Simulation summary

1. CaScCuSe3 in Cmcm, Pb substituting for Cu, 1 in 6: r²SCAN a-axis lattice constant 3.936 Å, lattice constant b 13.31 Å, c 10.27 Å, average distance from the impurity site to the 4 nearest atoms 2.781 Å, per-atom volume change ΔV/V_0 3.969 %
2. D019 AlTi3, (10-11) surface plane, film thickness 16.8 Å: r²SCAN surface energy 2.26 J/m2
3. Ni3PtFe3 in I4mm, Pd dopant on a Ni site (Pd_Ni) (next to 8 Fe and 4 Ni), on 1 of 15 sublattice sites: GGA-PBEsol DOS near E_F (about ±0.4 eV) 1.141 states/eV per atom, spin polarization near the Fermi level -37.19 %, net spin magnetisation per cell 49.14 μ_B, maximum spin magnetic moment on a single atom 2.738 μ_B
4. Ba2Sr2SnS5 in Cm: TASK calculated band gap 2.48 eV
5. CuK2Rb3As2 in R-3m: PET-OMat-S (machine-learned potential) Voigt–Reuss–Hill shear modulus 10.26 GPa, VRH-averaged elastic modulus E 25.44 GPa, C11 29.99 GPa, C12 12.89 GPa, C13 5.29 GPa, C33 39.83 GPa
6. TiErSi in P4/nmm: r²SCAN (remark: doubtful) mean atomic volume 20.6 Å³/atom
7. In4Au3PdZr4Mg4 in P-43m: PET-OMat-S (machine-learned potential) mean atomic volume 20.4 Å³/atom
8. CuAu6 in P4/mmm, neutral Au vacancy (V_Au) (8-fold site), 28-atom host supercell, Cu-rich regime: r²SCAN ΔE_f 1.03 eV